Calculated properties

formula; space group; theory; result
TlBa₂NbO₆; I4/m; G0W0 with the Wannier-Mott model (from r2SCAN); lowest G₀W₀-BSE excitation energy at Q = 0 3.59 eV
strontium germanate; P1̄; G0W0 with the Bethe-Salpeter equation (from r2SCAN); "lowest G₀W₀-BSE excitation energy at Q = 0 5.88 eV; theoretical excitonic binding energy entering the optical bandgap 0.80 eV"
AlSbO₃; R3̄; G0W0 with the Bethe-Salpeter equation (from r2SCAN); "lowest G₀W₀-BSE excitation energy at Q = 0 5.10 eV; theoretical excitonic binding energy entering the optical bandgap 0.71 eV"